Calculated properties

According to r2SCAN meta-GGA, In2TeSe2 in R3m has a ρ of 5.55 g cm⁻³, an energy relative to competing phases of 38 meV per atom and an atomisation energy per atom of 3.00 eV per atom.
According to r2SCAN meta-GGA, Mn2 Ni8 Sc1 Ta1 in P4̄m2 has a mean atomic volume of 12 A^3/atom.